Calculated properties

Compound  Symmetry  measured  Method  Remark  Result
hexagonal CoO  -  CoO (NaCl type, Fm-3m): ordered moment 3.8 μB (for Co, extrapolated to 0 K)  r2SCAN+U  -  site magnetic moment (max.) 2.46 μ_B; magnetisation μ_0M 0.00 T; E(lowest non-FM order) − E(FM) -56 meV per magnetic atom
SrBiMnFeO6  R3  -  r2SCAN+U  -  site magnetic moment (max.) 3.88 μ_B; magnetisation μ_0M 0.79 T; E(lowest non-FM order) − E(FM) 7 meV per magnetic atom
triclinic Sm4Fe3GeO12  No. 1  -  DFT-HSE06  4f moments left out  site magnetic moment (max.) 3.91 μ_B; magnetisation μ_0M 0.00 T; E(lowest non-FM order) − E(FM) -104 meV per magnetic atom
triclinic ZnCo3Fe8O16  No. 1  -  r2SCAN+U  -  site magnetic moment (max.) 3.96 μ_B; magnetisation μ_0M 0.51 T; E(lowest non-FM order) − E(FM) -159 meV per magnetic atom
orthorhombic AcOsO4  No. 36  -  DFT-r2SCAN  -  site magnetic moment (max.) 1.13 μ_B; magnetisation μ_0M 0.00 T; E(lowest non-FM order) − E(FM) -219.3 meV per magnetic atom
tetragonal Ca5Mn2Sn2Te3  No. 139  -  DFT-r2SCAN  -  site magnetic moment (max.) 4.14 μ_B; magnetisation μ_0M 0.00 T; E(lowest non-FM order) − E(FM) -233 meV per magnetic atom
Cu2As2O7  C2/m  -  DFT-r2SCAN  -  site magnetic moment (max.) 0.69 μ_B; magnetisation μ_0M 0.00 T; E(lowest non-FM order) − E(FM) -23 meV per magnetic atom
tetragonal Ti4FeP  No. 97  -  DFT-r2SCAN  -  site magnetic moment (max.) 1.74 μ_B; magnetisation μ_0M 0.00 T; magnitude of the spin polarization at the Fermi level 0.0 %; E(lowest non-FM order) − E(FM) -8 meV per magnetic atom